Simulation summary

We ran DFT (r2SCAN) on Pt migration along the N-terminated Cu(111)/TiN(111) coincidence interface (coincidence-site match of 4:3 surface cells, θ = 30°, TiN strain -2.4%, -2.4%) (remark: this method missed its lab check; an idealized interface) and found that its energy of the substitutional Pt above the most stable state of Pt there is 0.00 eV and its energy of the pair of substitutional Pt and a vacancy on Cu sites above the most stable state of Pt there is 0.24 eV.